Computed values

rutile polymorph of TiO₂, (101) film at -2% biaxial strain, space group P21/c / r2SCAN+rVV10 (remark: not checked against measurements) / average Ti bond length: 1.941 Å / shortest bond distance involving titanium: 1.930 Å / effective coordination number of Ti: 6 / max. Ti displacement from ideal site: 0.00 Å / max. O displacement from ideal site: 0.03 Å
rutile polymorph of TiO₂, (111) film clamped to the lattice of RhO2, space group C2/m / r2SCAN+rVV10 (remark: not checked against measurements; its symmetry isn't settled) / average Ti bond length: 1.943 Å / shortest bond distance involving titanium: 1.885 Å / effective coordination number of Ti: 5.9 / max. Ti displacement from ideal site: 0.13 Å / max. O displacement from ideal site: 0.02 Å
defective TiO₂ (structure type α-PbO₂) with 1 O missing and 2 Ti substituted by Al in 16 f.u., lowest arrangement found, stress-free, space group P1 / r2SCAN+rVV10 (remark: not checked against measurements; the α-PbO2-type cell's phonons weren't tested) / average Ti bond length: 1.935 Å / effective coordination number of Ti: 5.4 / average Al bond length: 1.841 Å / effective coordination number of Al: 4.9
Zr-substituted α-PbO₂-type TiO₂ (1 Zr_Ti per 16 f.u.), stress-free, space group C2 / r2SCAN+rVV10 (remark: not checked against measurements; the α-PbO2-type cell's phonons weren't tested) / average Ti bond length: 1.942 Å / effective coordination number of Ti: 5.5 / average Zr bond length: 2.068 Å / effective coordination number of Zr: 5.7
anatase TiO₂ with 4 Ti replaced by Ta and 1 Ti vacancy per 16 f.u., lowest arrangement found, stress-free, space group P-4m2 / r2SCAN+rVV10 (remark: not checked against measurements) / average Ti bond length: 1.954 Å / shortest bond distance involving titanium: 1.884 Å / effective coordination number of Ti: 5.9 / max. Ti displacement from ideal site: 0.09 Å / average Ta bond length: 1.946 Å / shortest bond distance involving tantalum: 1.867 Å
rutile-type TiO₂ with 1 Lu and 1 Ta substituted on the Ti sublattice per 8-formula-unit cell, lowest arrangement found, stress-free, space group Cm / r2SCAN+rVV10 (remark: not checked against measurements) / average Ti bond length: 1.950 Å / shortest bond distance involving titanium: 1.838 Å / effective coordination number of Ti: 5.6 / max. Ti displacement from ideal site: 0.22 Å / average Lu bond length: 2.140 Å / shortest bond distance involving lutetium: 2.116 Å
anatase TiO2 with 1 Ba for Ti and 1 O vacancy in 12 formula units, lowest arrangement found, stress-free, space group P1 / r2SCAN+rVV10 (remark: not checked against measurements; the anatase cell is partly reconstructed) / average Ti bond length: 1.922 Å / effective coordination number of Ti: 5.3 / average Ba bond length: 2.659 Å / effective coordination number of Ba: 5.8
TiO₂ (anatase, 8 f.u.) with Ga on 2 of the Ti sites and 2 Li in interstitial positions, lowest arrangement found, stress-free, space group P-1 / r2SCAN+rVV10 (remark: not checked against measurements) / average Ti bond length: 1.954 Å / shortest bond distance involving titanium: 1.906 Å / effective coordination number of Ti: 6 / max. Ti displacement from ideal site: 0.06 Å / average Ga bond length: 1.976 Å / shortest bond distance involving gallium: 1.949 Å
a (001) superlattice of rutile TiO2 and SiO2, 2 and 1 cation planes in turn, stress-free, space group P21/c / r2SCAN+rVV10 (remark: not checked against measurements) / average Ti bond length: 1.951 Å / shortest bond distance involving titanium: 1.931 Å / effective coordination number of Ti: 6 / max. Ti displacement from ideal site: 0.03 Å / average Si bond length: 1.789 Å / shortest bond distance involving silicon: 1.773 Å
rutile TiO2 with 2 La for Ti and 1 O vacancy in 8 formula units, lowest arrangement found, (101) film clamped to the lattice of SnO2, space group P1 / r2SCAN+rVV10 (remark: not checked against measurements; the rutile cell is probably only metastable; the rutile cell is partly reconstructed; for one orientation of the dopants) / average Ti bond length: 1.880 Å / shortest bond distance involving titanium: 1.722 Å / effective coordination number of Ti: 4.7 / max. Ti displacement from ideal site: 0.75 Å / average La bond length: 2.422 Å / shortest bond distance involving lanthanum: 2.311 Å
a (100) superlattice of rutile TiO2 and GeO2, 5 and 1 cation planes in turn, stress-free, space group P2/m / r2SCAN+rVV10 (remark: not checked against measurements) / average Ti bond length: 1.951 Å / shortest bond distance involving titanium: 1.922 Å / effective coordination number of Ti: 6 / max. Ti displacement from ideal site: 0.06 Å / average Ge bond length: 1.904 Å / shortest bond distance involving germanium: 1.890 Å
rutile TiO₂ supercell (8 formula units) with 1 Hf substituting for Ti, (110) film at 0% biaxial strain, space group C2/m / r2SCAN+rVV10 (remark: not checked against measurements; for one orientation of the dopants) / average Ti bond length: 1.954 Å / shortest bond distance involving titanium: 1.880 Å / effective coordination number of Ti: 5.8 / max. Ti displacement from ideal site: 0.14 Å / average Hf bond length: 2.057 Å / shortest bond distance involving hafnium: 2.049 Å